Task: estimate the r²SCAN result for the (101) surface plane of Pd2Zr (I4/mmm) (outermost layer Pd, subsurface Zr).
Answer: isotropic surface stress f (tensile positive) 1.7 N/m

Q: What does r²SCAN give for the (110) surface plane of BiPbPd2 (Cm) (outermost layer Pd, subsurface Bi)?
A: The WF is 4.28 eV.

Task: estimate the r2SCAN with HSE06 band edges result for Zr on Sc's site in Sc3GaO6 (R-3) (remark: further charges may be stable).
Answer: (0/+) defect level above the top of the valence band 5.43 eV and (0/+) defect level below the bottom of the conduction band 0.83 eV

Task: estimate the r²SCAN result for the (0001) surface of Y5Si3C (P63/mcm) (ending in half a plane of Y2C over Y3Si3).
Answer: WF 2.47 eV

Task: estimate the HSE06 result for the (110) surface plane of C8H10Cl2MnN4O2 (C2/c) (outermost layer Cl, subsurface a half-occupied layer of H and H, from the bulk band edges).
Answer: electron affinity 3.75 eV

Q: What does r²SCAN give for the (001) surface plane of stannite-type copper manganese tin selenide (outermost layer a half-occupied layer of Cu, subsurface 2 Se, pattern: 2 of 2 that end so)?
A: The surface energy is 0.29 J/m2.

Q: What does r2SCAN+rVV10 give for a self-trapped hole (STH) in Sn5BF13 (P2_1/c)?
A: The polaron self-trapping energy is 1.37 eV, the trap level above the valence band edge is 3.00 eV, the lattice distortion energy is 1.63 eV and the hopping barrier is 0.69 eV.

Q: What does r²SCAN give for the (011) surface plane of Al5AuPtSr (Imm2) (outermost layer Sr, subsurface Al and Pt)?
A: The WF is 2.35 eV.

Q: What does r²SCAN give for a self-localized electron in Sr2Ge3O8 (C2/m)?
A: The polaron self-trapping energy is 0.04 eV, the energy level below the conduction band minimum is 1.83 eV and the lattice distortion energy is 1.79 eV.

Task: estimate the HSE06 result for the (310) surface of Sr2Cu2S3 (C2/m) (ending in Cu over Sr, from the bulk band edges).
Answer: ionisation energy 4.43 eV

Q: What does r²SCAN give for the (100) surface plane of AlPd5Si (P4/mmm) (outermost layer Pd2Al, subsurface Pd3Si)?
A: The WF is 4.42 eV.

Task: estimate the r²SCAN result for the (010) surface plane of α-strontium carbodiimide (Pnma) (outermost layer SrCN2, subsurface SrCN2).
Answer: surface energy 0.66 J/m2